Relaxed structures from a DFT study of a vacancy of Ga in GaSb (F-43m)

They can include metastable forms and reference structures, such as a clean host or a free molecule. Learned potentials proposed many of the starting structures, and made any amorphous part.

A periodic cell (Ga107Sb108, charge -3), relaxed in HSE06:
215
Lattice="0.0002 0 -18.3959 18.3976 0 -0.0002 0 -18.3979 0" pbc="T T T"
Ga 15.321 -9.209 -18.389
Ga 3.077 -3.056 -18.389
Ga 6.21 -18.32 -18.303
Ga 12.188 -12.342 -18.302
Sb 7.847 -16.659 -17.068
Sb 10.527 -13.979 -17.068
Sb 1.542 -16.859 -16.868
Sb 13.741 -16.851 -16.876
Sb 4.645 -13.805 -16.867
Sb 16.852 -13.801 -16.869
Sb 7.672 -10.778 -16.867
Sb 1.54 -10.739 -16.864
Sb 13.782 -10.745 -16.873
Sb 4.606 -7.673 -16.864
Sb 10.727 -7.674 -16.869
Sb 16.862 -7.665 -16.865
Sb 1.533 -4.596 -16.865
Sb 7.669 -4.587 -16.869
Sb 13.787 -4.587 -16.867
Sb 4.613 -1.517 -16.873
Sb 10.719 -1.476 -16.876
Sb 16.852 -1.522 -16.867
Ga 15.298 -18.369 -15.359
Ga 9.097 -18.308 -15.42
Ga 6.21 -15.425 -15.407
Ga 12.176 -15.229 -15.42
Ga 3.092 -12.288 -15.352
Ga 9.293 -12.342 -15.407
Ga 6.155 -9.225 -15.352
Ga 12.236 -3.032 -15.359
Ga -0.001 -15.33 -15.339
Ga 15.319 -12.264 -15.33
Ga 0.003 -9.203 -15.335
Ga 12.265 -9.209 -15.33
Ga 3.071 -6.135 -15.335
Ga 9.198 -6.131 -15.339
Ga 15.323 -6.126 -15.338
Ga 6.131 -3.054 -15.33
Ga 18.391 -3.058 -15.338
Ga 3.076 0 -15.33
Sb 10.719 -16.851 -13.854
Sb 4.613 -16.855 -13.813
Sb 16.852 -16.861 -13.808
Sb 1.538 -13.798 -13.804
Sb 7.67 -13.802 -13.847
Sb 13.776 -13.805 -13.819
Sb 4.607 -10.739 -13.805
Sb 10.722 -10.745 -13.813
Sb 16.864 -10.733 -13.8
Sb 1.535 -7.667 -13.799
Sb 7.666 -7.671 -13.805
Sb 13.794 -7.662 -13.801
Sb 4.601 -4.599 -13.8
Sb 10.728 -4.587 -13.808
Sb 16.859 -4.594 -13.802
Sb 1.529 -1.529 -13.801
Sb 7.673 -1.511 -13.819
Sb 13.785 -1.519 -13.811
Ga 12.236 -18.369 -12.298
Ga 18.391 -18.39 -12.273
Ga 3.076 -15.339 -12.275
Ga 9.197 -15.329 -12.304
Ga 15.317 -15.32 -12.279
Ga 0.003 -12.269 -12.268
Ga 6.155 -12.288 -12.291
Ga 12.265 -12.264 -12.276
Ga 3.075 -9.208 -12.272
Ga 9.206 -9.209 -12.275
Ga 15.328 -9.199 -12.267
Ga -0.002 -6.131 -12.269
Ga 6.137 -6.136 -12.269
Ga 12.258 -6.126 -12.272
Ga 3.067 -3.063 -12.267
Ga 9.187 -3.051 -12.279
Ga 15.318 -3.053 -12.277
Ga 6.131 0 -12.276
Sb 1.533 -16.862 -10.734
Sb 7.669 -16.859 -10.744
Sb 13.787 -16.861 -10.744
Sb 4.606 -13.799 -10.738
Sb 10.726 -13.801 -10.744
Sb 16.861 -13.799 -10.735
Sb 1.536 -10.735 -10.732
Sb 7.666 -10.739 -10.738
Sb 13.795 -10.733 -10.731
Sb 4.602 -7.669 -10.732
Sb 10.73 -7.665 -10.734
Sb 16.863 -7.665 -10.732
Sb 1.533 -4.598 -10.732
Sb 7.667 -4.596 -10.735
Sb 13.794 -4.594 -10.737
Sb 4.601 -1.53 -10.731
Sb 10.728 -1.522 -10.744
Sb 16.859 -1.529 -10.737
Ga 3.071 -18.392 -9.195
Ga 9.198 -18.389 -9.2
Ga 15.323 -18.39 -9.205
Ga 0.001 -15.33 -9.197
Ga 6.141 -15.332 -9.197
Ga 12.256 -15.33 -9.2
Ga 3.074 -12.271 -9.198
Ga 9.199 -12.274 -9.197
Ga 15.327 -12.269 -9.195
Ga 0.001 -9.202 -9.197
Ga 6.138 -9.206 -9.198
Ga 12.26 -9.203 -9.195
Ga 3.07 -6.133 -9.197
Ga 9.197 -6.134 -9.197
Ga 15.326 -6.131 -9.2
Ga -0.002 -3.061 -9.2
Ga 6.137 -3.062 -9.195
Ga 12.257 -3.058 -9.205
Sb 4.606 -16.864 -7.658
Sb 10.726 -16.859 -7.657
Sb 16.861 -16.862 -7.666
Sb 1.539 -13.802 -7.659
Sb 7.671 -13.804 -7.654
Sb 13.791 -13.798 -7.66
Sb 4.605 -10.738 -7.661
Sb 10.731 -10.739 -7.658
Sb 16.863 -10.735 -7.662
Sb 1.535 -7.668 -7.663
Sb 7.669 -7.672 -7.659
Sb 13.796 -7.667 -7.664
Sb 4.602 -4.598 -7.662
Sb 10.73 -4.596 -7.665
Sb 16.863 -4.598 -7.666
Sb 1.535 -1.531 -7.664
Sb 7.666 -1.526 -7.66
Sb 13.794 -1.529 -7.669
Ga 0.003 -18.392 -6.127
Ga 6.155 -18.376 -6.107
Ga 3.084 -15.324 -6.114
Ga 9.2 -15.333 -6.092
Ga 15.321 -15.339 -6.122
Ga 0 -12.271 -6.124
Ga 6.137 -12.27 -6.113
Ga 12.243 -12.288 -6.107
Ga 3.071 -9.204 -6.127
Ga 9.191 -9.217 -6.114
Ga 15.324 -9.208 -6.123
Ga 0.001 -6.133 -6.128
Ga 6.138 -6.133 -6.125
Ga 12.26 -6.135 -6.127
Ga 3.075 -3.059 -6.123
Ga 9.206 -3.056 -6.122
Ga 15.328 -3.063 -6.132
Ga 12.265 0 -6.122
Sb 1.54 -16.864 -4.593
Sb 7.672 -16.861 -4.553
Sb 13.782 -16.855 -4.586
Sb 4.627 -13.815 -4.572
Sb 10.728 -13.805 -4.553
Sb 16.857 -13.799 -4.592
Sb 7.682 -10.759 -4.572
Sb 1.537 -10.738 -4.593
Sb 13.79 -10.739 -4.592
Sb 4.605 -7.67 -4.593
Sb 10.731 -7.673 -4.592
Sb 16.863 -7.669 -4.597
Sb 1.536 -4.598 -4.596
Sb 7.666 -4.592 -4.592
Sb 13.795 -4.599 -4.598
Sb 4.606 -1.525 -4.592
Sb 10.722 -1.517 -4.586
Sb 16.864 -1.53 -4.598
Ga 0.001 -15.332 -3.058
Ga 3.085 -12.27 -3.062
Ga 0 -9.206 -3.06
Ga 6.137 -9.218 -3.062
Ga 3.074 -6.132 -3.06
Ga 9.199 -6.133 -3.058
Ga 15.327 -6.136 -3.062
Ga 0.003 -3.062 -3.062
Ga 12.265 -3.054 -3.067
Ga 15.319 0 -3.068
Ga 3.092 -18.376 -3.044
Ga 9.292 -18.32 -2.989
Ga 12.187 -15.425 -2.989
Ga 6.226 -15.247 -2.972
Ga 9.114 -12.359 -2.972
Ga 15.305 -12.288 -3.043
Ga 12.243 -9.225 -3.044
Ga 6.155 -3.04 -3.043
Sb 4.645 -16.861 -1.527
Sb 16.852 -16.859 -1.53
Sb 1.544 -13.804 -1.528
Sb 13.748 -13.802 -1.529
Sb 4.627 -10.759 -1.517
Sb 10.728 -10.778 -1.527
Sb 16.857 -10.739 -1.533
Sb 1.539 -7.672 -1.53
Sb 7.671 -7.677 -1.528
Sb 13.791 -7.671 -1.533
Sb 4.606 -4.592 -1.533
Sb 10.726 -4.587 -1.53
Sb 16.861 -4.596 -1.532
Sb 1.538 -1.526 -1.533
Sb 7.669 -1.483 -1.529
Sb 13.776 -1.511 -1.526
Sb 10.527 -16.659 -1.352
Sb 7.884 -14.017 -1.315
Ga 12.175 -18.308 -0.102
Ga 6.226 -12.359 -0.085
Ga -0.002 -18.389 -0.001
Ga 3.106 -15.333 0.001
Ga 15.291 -15.329 -0.002
Ga 0.001 -12.274 0
Ga 3.084 -9.217 -0.007
Ga 9.2 -9.239 0.001
Ga 0.001 -6.134 -0.002
Ga 6.141 -6.133 0
Ga 12.256 -6.131 -0.001
Ga 15.316 -3.051 -0.012
Ga 9.197 -3.026 -0.002

A periodic cell (Ga107Sb108, charge -1, net moment 2 μB), relaxed in HSE06:
215
Lattice="0.0002 0 -18.3959 18.3976 0 -0.0002 0 -18.3979 0" pbc="T T T"
Ga 9.205 -9.177 -18.39
Ga 6.206 -6.055 -18.366
Ga 15.309 -3.072 -18.39
Ga 12.187 -0.072 -18.366
Sb 7.86 -4.447 -17.018
Sb 10.579 -1.725 -17.017
Sb 1.542 -16.871 -16.866
Sb 7.659 -16.903 -16.885
Sb 13.766 -16.896 -16.869
Sb 4.606 -13.806 -16.866
Sb 10.727 -13.805 -16.868
Sb 16.859 -13.807 -16.865
Sb 1.543 -10.726 -16.865
Sb 7.67 -10.727 -16.867
Sb 13.796 -10.73 -16.863
Sb 16.863 -7.662 -16.863
Sb 4.632 -7.633 -16.87
Sb 10.736 -7.645 -16.859
Sb 1.54 -4.594 -16.868
Sb 13.777 -4.603 -16.859
Sb 4.639 -1.526 -16.885
Sb 16.86 -1.537 -16.867
Ga 9.156 -6.079 -15.384
Ga 6.207 -3.096 -15.41
Ga 12.211 -3.023 -15.384
Ga 9.23 -0.072 -15.408
Ga 6.148 -15.352 -15.347
Ga 0.004 -15.339 -15.336
Ga 12.259 -15.342 -15.336
Ga 3.074 -12.268 -15.336
Ga 9.201 -12.266 -15.334
Ga 15.329 -12.267 -15.335
Ga 0.003 -9.196 -15.335
Ga 6.14 -9.189 -15.335
Ga 12.258 -9.19 -15.337
Ga 3.078 -6.126 -15.337
Ga 15.323 -6.125 -15.337
Ga 0.002 -3.068 -15.334
Ga 3.088 -0.015 -15.347
Ga 15.321 -0.007 -15.335
Sb 4.605 -16.87 -13.804
Sb 10.726 -16.896 -13.829
Sb 16.863 -16.869 -13.802
Sb 1.535 -13.8 -13.801
Sb 7.668 -13.806 -13.806
Sb 13.795 -13.803 -13.801
Sb 4.604 -10.73 -13.802
Sb 10.732 -10.73 -13.8
Sb 16.865 -10.731 -13.8
Sb 1.538 -7.661 -13.801
Sb 7.673 -7.651 -13.812
Sb 13.796 -7.663 -13.799
Sb 4.633 -4.592 -13.831
Sb 10.736 -4.603 -13.819
Sb 16.863 -4.599 -13.801
Sb 1.542 -1.535 -13.806
Sb 7.671 -1.538 -13.82
Sb 13.783 -1.54 -13.813
Ga 9.199 -15.353 -12.282
Ga 3.071 -15.336 -12.27
Ga 15.329 -15.336 -12.267
Ga 0.001 -12.266 -12.268
Ga 6.138 -12.267 -12.269
Ga 12.261 -12.267 -12.266
Ga 3.071 -9.196 -12.267
Ga 9.199 -9.188 -12.274
Ga 15.329 -9.195 -12.267
Ga 0.003 -6.128 -12.267
Ga 6.14 -6.127 -12.275
Ga 12.258 -6.125 -12.273
Ga 3.089 -3.066 -12.283
Ga 9.205 -3.072 -12.287
Ga 15.321 -3.066 -12.275
Ga 0.002 -0.005 -12.269
Ga 6.142 -0.009 -12.276
Ga 12.26 -0.007 -12.274
Sb 1.534 -16.867 -10.735
Sb 7.668 -16.871 -10.734
Sb 13.794 -16.869 -10.733
Sb 4.602 -13.798 -10.735
Sb 10.73 -13.807 -10.737
Sb 16.863 -13.799 -10.733
Sb 1.534 -10.73 -10.733
Sb 7.669 -10.728 -10.735
Sb 13.796 -10.731 -10.731
Sb 4.604 -7.66 -10.733
Sb 10.732 -7.662 -10.733
Sb 16.864 -7.663 -10.732
Sb 1.543 -4.597 -10.737
Sb 7.671 -4.595 -10.736
Sb 13.795 -4.599 -10.733
Sb 4.606 -1.535 -10.734
Sb 10.728 -1.537 -10.736
Sb 16.861 -1.536 -10.735
Ga 0 -15.334 -9.199
Ga 6.135 -15.334 -9.199
Ga 12.259 -15.339 -9.195
Ga 3.069 -12.264 -9.199
Ga 9.195 -12.267 -9.196
Ga 15.328 -12.266 -9.198
Ga 0.001 -9.195 -9.198
Ga 6.138 -9.193 -9.197
Ga 12.261 -9.196 -9.196
Ga 3.074 -6.126 -9.195
Ga 9.201 -6.128 -9.197
Ga 15.329 -6.128 -9.196
Ga 0.002 -3.062 -9.196
Ga 6.142 -3.066 -9.194
Ga 12.261 -3.068 -9.197
Ga 3.069 -0.002 -9.199
Ga 9.199 -0.009 -9.194
Ga 15.326 -0.005 -9.197
Sb 4.601 -16.866 -7.667
Sb 10.729 -16.871 -7.657
Sb 16.861 -16.867 -7.665
Sb 1.533 -13.798 -7.665
Sb 7.669 -13.803 -7.66
Sb 13.795 -13.8 -7.664
Sb 4.602 -10.728 -7.665
Sb 10.73 -10.725 -7.656
Sb 16.863 -10.73 -7.664
Sb 1.535 -7.661 -7.664
Sb 7.668 -7.657 -7.657
Sb 13.795 -7.661 -7.66
Sb 4.606 -4.596 -7.657
Sb 10.727 -4.594 -7.659
Sb 16.858 -4.597 -7.656
Sb 1.539 -1.536 -7.66
Sb 7.668 -1.535 -7.653
Sb 13.79 -1.535 -7.657
Ga 6.131 -18.395 -6.122
Ga 3.068 -15.333 -6.131
Ga 9.192 -15.347 -6.116
Ga 15.326 -15.336 -6.128
Ga -0.001 -12.264 -6.13
Ga 6.135 -12.264 -6.13
Ga 12.259 -12.268 -6.125
Ga 3.071 -9.193 -6.128
Ga 9.198 -9.18 -6.111
Ga 15.329 -9.196 -6.128
Ga 0.003 -6.126 -6.125
Ga 6.148 -6.116 -6.111
Ga 12.259 -6.126 -6.121
Ga 3.083 -3.058 -6.116
Ga 9.2 -3.067 -6.104
Ga 15.313 -3.066 -6.11
Ga -0.001 -0.002 -6.13
Ga 12.249 -0.015 -6.111
Sb 1.531 -16.866 -4.598
Sb 7.669 -16.883 -4.58
Sb 13.791 -16.87 -4.594
Sb 4.601 -13.796 -4.598
Sb 10.729 -13.806 -4.593
Sb 16.861 -13.798 -4.597
Sb 1.533 -10.728 -4.597
Sb 7.668 -10.729 -4.593
Sb 13.793 -10.729 -4.595
Sb 4.605 -7.658 -4.594
Sb 16.862 -7.66 -4.595
Sb 10.725 -7.633 -4.567
Sb 1.541 -4.596 -4.592
Sb 7.659 -4.578 -4.56
Sb 13.765 -4.592 -4.566
Sb 4.619 -1.536 -4.58
Sb 10.71 -1.526 -4.56
Sb 16.862 -1.535 -4.593
Ga 3.076 -18.395 -3.068
Ga 12.249 -15.352 -3.051
Ga -0.001 -15.334 -3.064
Ga 6.13 -15.341 -3.068
Ga 3.068 -12.264 -3.064
Ga 9.199 -12.269 -3.057
Ga 15.326 -12.267 -3.062
Ga 0.002 -9.193 -3.061
Ga 6.141 -9.188 -3.058
Ga 12.26 -9.189 -3.059
Ga 3.087 -6.116 -3.051
Ga 15.321 -6.127 -3.059
Ga 0.004 -3.066 -3.057
Ga 15.32 -0.009 -3.057
Ga 9.229 -6.055 -2.994
Ga 12.186 -3.096 -2.992
Ga 6.215 -2.961 -2.984
Ga 9.094 -0.08 -2.985
Sb 4.618 -16.883 -1.53
Sb 10.711 -16.903 -1.54
Sb 16.862 -16.871 -1.531
Sb 1.538 -13.803 -1.53
Sb 7.668 -13.81 -1.531
Sb 13.79 -13.806 -1.532
Sb 4.606 -10.73 -1.531
Sb 10.728 -10.727 -1.529
Sb 16.861 -10.728 -1.53
Sb 1.541 -7.657 -1.531
Sb 13.783 -7.651 -1.526
Sb 7.67 -7.644 -1.528
Sb 4.639 -4.578 -1.54
Sb 16.86 -4.595 -1.529
Sb 1.545 -1.535 -1.531
Sb 13.776 -1.538 -1.528
Sb 10.577 -4.447 -1.339
Sb 7.888 -1.753 -1.311
Ga 6.214 -0.08 -0.105
Ga 9.2 -15.359 0.001
Ga 15.313 -15.353 0
Ga 3.082 -15.347 -0.008
Ga 0.002 -12.267 -0.004
Ga 6.142 -12.269 -0.001
Ga 12.261 -12.266 0.002
Ga 3.088 -9.18 -0.001
Ga 15.321 -9.188 0
Ga 0.001 -6.128 0.002
Ga 12.211 -6.079 -0.043
Ga 3.095 -3.067 0.001
Ga 0.004 -0.009 0

A periodic cell (Ga107Sb108, charge -1, net moment 2 μB), relaxed in HSE06:
215
Lattice="0.0002 0 -18.3959 18.3976 0 -0.0002 0 -18.3979 0" pbc="T T T"
Ga 0.001 -18.392 -18.394
Ga 6.206 -18.319 -18.366
Ga 15.309 -15.336 -18.39
Ga 12.187 -12.336 -18.365
Ga 12.262 -6.132 -18.394
Ga 9.205 -3.043 -18.39
Sb 7.86 -16.711 -17.018
Sb 10.578 -13.989 -17.017
Sb 1.54 -16.857 -16.868
Sb 13.777 -16.867 -16.859
Sb 4.639 -13.789 -16.885
Sb 16.86 -13.801 -16.867
Sb 7.659 -10.769 -16.884
Sb 13.766 -10.762 -16.869
Sb 1.542 -10.737 -16.866
Sb 4.606 -7.672 -16.866
Sb 10.727 -7.67 -16.868
Sb 16.859 -7.673 -16.865
Sb 1.543 -4.591 -16.865
Sb 7.671 -4.593 -16.867
Sb 13.796 -4.596 -16.863
Sb 4.632 -1.499 -16.87
Sb 10.736 -1.51 -16.859
Sb 16.863 -1.528 -16.863
Ga 9.156 -18.343 -15.384
Ga 6.207 -15.359 -15.41
Ga 12.211 -15.287 -15.385
Ga 9.23 -12.336 -15.408
Ga 3.078 -18.39 -15.336
Ga 15.323 -18.388 -15.337
Ga 0.001 -15.331 -15.334
Ga 3.088 -12.278 -15.346
Ga 15.321 -12.27 -15.335
Ga 0.004 -9.204 -15.336
Ga 6.148 -9.218 -15.346
Ga 12.259 -9.208 -15.336
Ga 3.074 -6.134 -15.336
Ga 9.201 -6.132 -15.334
Ga 15.329 -6.133 -15.334
Ga 0.003 -3.061 -15.334
Ga 6.14 -3.054 -15.335
Ga 12.258 -3.056 -15.337
Sb 4.633 -16.856 -13.83
Sb 10.736 -16.867 -13.819
Sb 16.863 -16.863 -13.8
Sb 1.541 -13.798 -13.806
Sb 7.672 -13.801 -13.819
Sb 13.783 -13.803 -13.813
Sb 10.726 -10.762 -13.829
Sb 4.605 -10.736 -13.804
Sb 16.863 -10.734 -13.802
Sb 1.535 -7.665 -13.801
Sb 7.668 -7.671 -13.805
Sb 13.795 -7.668 -13.8
Sb 4.604 -4.595 -13.802
Sb 10.732 -4.596 -13.8
Sb 16.865 -4.597 -13.8
Sb 1.538 -1.527 -13.801
Sb 7.673 -1.516 -13.813
Sb 13.796 -1.529 -13.799
Ga 0.003 -18.391 -12.267
Ga 6.14 -18.391 -12.275
Ga 12.258 -18.388 -12.273
Ga 3.089 -15.329 -12.283
Ga 9.205 -15.336 -12.287
Ga 15.321 -15.329 -12.275
Ga 0.002 -12.268 -12.269
Ga 6.142 -12.272 -12.276
Ga 12.26 -12.27 -12.274
Ga 3.071 -9.201 -12.27
Ga 9.199 -9.218 -12.282
Ga 15.329 -9.202 -12.267
Ga 0.001 -6.131 -12.268
Ga 6.138 -6.132 -12.269
Ga 12.261 -6.133 -12.266
Ga 3.071 -3.061 -12.267
Ga 9.199 -3.054 -12.274
Ga 15.329 -3.061 -12.267
Sb 1.543 -16.86 -10.737
Sb 7.671 -16.859 -10.736
Sb 13.795 -16.863 -10.733
Sb 4.606 -13.799 -10.734
Sb 10.728 -13.801 -10.736
Sb 16.86 -13.8 -10.735
Sb 1.534 -10.733 -10.734
Sb 7.668 -10.737 -10.734
Sb 13.794 -10.734 -10.733
Sb 4.602 -7.664 -10.734
Sb 10.73 -7.673 -10.737
Sb 16.863 -7.664 -10.733
Sb 1.534 -4.596 -10.733
Sb 7.669 -4.593 -10.735
Sb 13.796 -4.597 -10.731
Sb 4.604 -1.526 -10.733
Sb 10.732 -1.528 -10.733
Sb 16.865 -1.528 -10.731
Ga 3.074 -18.389 -9.195
Ga 9.201 -18.392 -9.197
Ga 15.329 -18.391 -9.196
Ga 0.002 -15.325 -9.196
Ga 6.142 -15.329 -9.194
Ga 12.261 -15.331 -9.197
Ga 3.069 -12.265 -9.199
Ga 9.199 -12.272 -9.194
Ga 15.326 -12.268 -9.196
Ga 0 -9.199 -9.199
Ga 6.135 -9.199 -9.199
Ga 12.259 -9.204 -9.195
Ga 3.069 -6.13 -9.199
Ga 9.195 -6.132 -9.196
Ga 15.328 -6.131 -9.198
Ga 0.001 -3.06 -9.197
Ga 6.138 -3.059 -9.197
Ga 12.261 -3.061 -9.196
Sb 4.607 -16.859 -7.657
Sb 10.727 -16.857 -7.658
Sb 16.858 -16.86 -7.656
Sb 1.539 -13.799 -7.659
Sb 7.669 -13.799 -7.653
Sb 13.79 -13.798 -7.657
Sb 4.601 -10.731 -7.667
Sb 10.729 -10.737 -7.657
Sb 16.861 -10.733 -7.665
Sb 1.533 -7.663 -7.665
Sb 7.669 -7.669 -7.66
Sb 13.795 -7.665 -7.664
Sb 4.602 -4.594 -7.665
Sb 10.73 -4.591 -7.656
Sb 16.863 -4.596 -7.664
Sb 1.535 -1.527 -7.663
Sb 7.668 -1.522 -7.657
Sb 13.795 -1.527 -7.66
Ga 0.004 -18.389 -6.124
Ga 6.148 -18.379 -6.111
Ga 12.259 -18.389 -6.12
Ga 3.083 -15.322 -6.116
Ga 9.2 -15.331 -6.104
Ga 15.313 -15.329 -6.11
Ga -0.001 -12.265 -6.13
Ga 6.131 -12.261 -6.122
Ga 12.249 -12.278 -6.111
Ga 3.068 -9.198 -6.131
Ga 9.192 -9.213 -6.116
Ga 15.326 -9.201 -6.128
Ga -0.001 -6.13 -6.13
Ga 6.135 -6.129 -6.13
Ga 12.259 -6.134 -6.125
Ga 3.071 -3.058 -6.128
Ga 15.329 -3.061 -6.127
Ga 9.199 -3.046 -6.111
Sb 1.542 -16.859 -4.592
Sb 13.765 -16.856 -4.566
Sb 7.659 -16.842 -4.56
Sb 4.619 -13.8 -4.579
Sb 10.711 -13.789 -4.56
Sb 16.862 -13.798 -4.593
Sb 1.532 -10.731 -4.598
Sb 7.669 -10.749 -4.58
Sb 13.792 -10.736 -4.593
Sb 4.601 -7.662 -4.598
Sb 10.729 -7.672 -4.592
Sb 16.861 -7.664 -4.597
Sb 1.534 -4.594 -4.597
Sb 7.668 -4.595 -4.593
Sb 13.794 -4.595 -4.595
Sb 4.605 -1.524 -4.594
Sb 10.726 -1.499 -4.567
Sb 16.862 -1.526 -4.595
Ga 3.087 -18.379 -3.051
Ga 15.321 -18.391 -3.059
Ga 0.004 -15.329 -3.057
Ga 3.076 -12.261 -3.068
Ga 15.32 -12.272 -3.057
Ga -0.001 -9.199 -3.064
Ga 6.131 -9.207 -3.068
Ga 12.249 -9.217 -3.051
Ga 3.068 -6.13 -3.064
Ga 9.199 -6.135 -3.057
Ga 15.326 -6.132 -3.061
Ga 0.002 -3.059 -3.061
Ga 6.141 -3.054 -3.058
Ga 12.26 -3.054 -3.059
Ga 9.229 -18.319 -2.993
Ga 12.186 -15.359 -2.992
Ga 6.214 -15.226 -2.984
Ga 9.095 -12.343 -2.985
Sb 16.86 -16.859 -1.529
Sb 4.639 -16.842 -1.54
Sb 1.545 -13.799 -1.53
Sb 13.776 -13.801 -1.528
Sb 10.711 -10.769 -1.54
Sb 4.618 -10.749 -1.53
Sb 16.862 -10.737 -1.531
Sb 1.538 -7.669 -1.53
Sb 7.668 -7.676 -1.531
Sb 13.79 -7.671 -1.531
Sb 4.606 -4.595 -1.531
Sb 10.728 -4.593 -1.529
Sb 16.861 -4.593 -1.53
Sb 1.541 -1.522 -1.531
Sb 7.671 -1.51 -1.528
Sb 13.783 -1.516 -1.526
Sb 10.577 -16.71 -1.338
Sb 7.886 -14.015 -1.312
Ga 6.213 -12.343 -0.104
Ga 12.211 -18.343 -0.043
Ga 3.095 -15.331 0.001
Ga 0.004 -12.272 0
Ga 3.082 -9.213 -0.007
Ga 9.2 -9.225 0.001
Ga 15.313 -9.218 0
Ga 0.002 -6.132 -0.004
Ga 6.142 -6.135 0
Ga 15.321 -3.054 0
Ga 3.088 -3.046 0
